DFT results

r2SCAN run on La6Hf10SnSe6S20 [C2/m], (001) surface finished: work function = 3.94 eV
rev-vdW-DF2 run on (001) Ta2Te3 surface [C2/m] finished: work function = 4.83 eV
LDA run on (0001) TaPd3 surface [P63/mmc] finished: work function = 5.19 eV
r2SCAN run on ZrTc [Pm-3m], (211) surface finished: work function = 3.72 eV
r2SCAN run on (0001) Y5Zr2N6F2 surface [R-3m] finished: work function = 2.67 eV
r2SCAN run on (110) SrNi2Al3 surface [Cmcm], no spin finished: work function = 3.07 eV
r²SCAN+D4 run on (0001) PtTe surface [P-3m1] finished: work function = 4.44 eV
r2SCAN run on (21-30) Hf3TaWSi3N surface [P-31m] finished: work function = 4.50 eV
r2SCAN run on (11-20) Sc3Rh4Al surface [R-3m] finished: work function = 4.08 eV
PBEsol run on (114) MgPt2Al2 surface [I4/mmm] finished: work function = 4.18 eV
r2SCAN run on (010) LiSiB6 surface [Cmce] finished: work function = 4.61 eV
PBEsol run on (110) CsCl-type RhIn surface finished: work function = 4.73 eV
r2SCAN run on (112) Ti2TcPd5 surface [Pmmm] finished: work function = 4.74 eV
r²SCAN+rVV10 run on (113) Cu2Te3 surface [C2/m] finished: work function = 4.97 eV
r2SCAN run on (0001) PbAl2S3 surface [P-3m1] finished: work function = 2.82 eV
r2SCAN run on (10-10) Ir2Sn2Sb surface [P63/mmc] finished: work function = 4.69 eV
r2SCAN run on RbK2Pt8 [P63/mmc], (10-10) surface finished: work function = 3.19 eV
r2SCAN run on (001) CsNdIr4Si4 surface [P4/mmm] finished: work function = 0.71 eV
r2SCAN run on (20-3) Ti9O2N8 surface [C2/m] finished: work function = 3.03 eV
r2SCAN run on (10-17) Pd2GaSn3 surface [R-3m] finished: work function = 4.38 eV
r2SCAN run on (101) BaMg4Ga surface [Pmma] finished: work function = 2.94 eV
r2SCAN run on (11-20) Zr30In5CBi18 surface [R-3m] finished: work function = 4.04 eV
PBEsol run on (110) La2Tm3Ru2 surface [C2/c] finished: work function = 2.71 eV
r2SCAN run on In [I4/mmm], (103) surface finished: work function = 3.97 eV; vs experimental value: In (I4/mmm): work function 4.1 eV